| crystal | case | method | remark | core-level O 1s binding energy (from the vacuum level of the adsorbate-free surface, calibrated to one measured line) [eV] | core-level O 1s binding-energy shift (relative to the substrate's own line) [eV] |
|---|---|---|---|---|---|
| (101) face of alpha-cristobalite SiO<sub>2</sub> carrying 4.9 hydroxyls per square nanometre as single silanols | surface O atom (bonded to Si, and to Mo of the adsorbate; 0.4 Å below the adsorbate-free surface's top heavy atom) beside the adsorbed product of the step O-MoCl4* + H2S → O-MoCl3(SH)* + HCl (earlier: MoCl5 binds at O-H and loses Cl as HCl), coverage = 0.61/nm2 | PBEsol ΔSCF on r2SCAN+rVV10 geometries | its lab check passed, but had no case like this; the product may have lower forms | 538.20 | 0.26 |
| hydroxylated α-Al<sub>2</sub>O<sub>3</sub>(0001) slab carrying 15.3 bridging OH groups per square nanometer of surface | surface O atom (bonded to H and 2 Al, and to Ti of the adsorbate; donating 2 H bonds to O; level with the adsorbate-free surface's top heavy atom; one of 3 alike) beside intact adsorbed TiCl4, coverage = 0.73/nm2 | HSE06 ΔSCF on r2SCAN+rVV10 geometries | its lab check passed, but had no case like this | 535.93 | 1.77 |
| (-111)-oriented monoclinic HfO<sub>2</sub> after surface hydroxylation (2.3 × 10¹⁴ terminal and 2.3 × 10¹⁴ bridging OH groups/cm²) | surface O atom (bonded to 3 Hf, and to Mo of the adsorbate; 1.1 Å below the adsorbate-free surface's top heavy atom) beside the adsorbed product of the step O-H* + MoOCl4 → O-MoOCl3* + HCl, coverage = 0.76/nm2 | HSE06 ΔSCF on r2SCAN+rVV10 geometries | its lab check passed, but had no case like this; the product may have lower forms | 535.27 | 0.07 |